First-principles data

Task: estimate the CHGNet 0.3.0 (machine-learned potential) result for Ti₆O (No. 162) (+2% uniaxial strain along [11-20]) (remark: without LO-TO splitting).
Answer: ω_max(Γ) 198 cm⁻¹

Task: estimate the DFT (PBEsol) result for YCuSe₂ (No. 62).
Answer: volume 23 Å^3/atom

Task: estimate the hybrid DFT (HSE06) result for MgVO₂ (No. 12) (-1% uniaxial strain along [100]).
Answer: volume 10 Å^3/atom

Task: estimate the hybrid DFT (HSE06) result for AgCuIn2Se2Te2 (C2).
Answer: computed electronic band gap 0.8 eV

Q: What does DD-r²SCANH give for tialite (Al₂TiO₅)?
A: The computed electronic band gap is 5.9 eV.

Q: What does DFT (r2SCAN) give for SbAlF6 (R-3)?
A: The unit cell dimension a is 5.178 Å, the lattice constant c is 13.99 Å, the ρ is 4.029 g/cc and the average nearest-neighbor distance is 1.861 Å.

Task: estimate the DFT (LDA) result for half-Heusler MnCoTe (+1.5% uniaxial strain along [111]).
Answer: net magnetization 1.3 μ_B/atom

Task: estimate the AM05 result for K₂BaTa₂O₇ (No. 139) (at 8 GPa).
Answer: computed electronic band gap 2.1 eV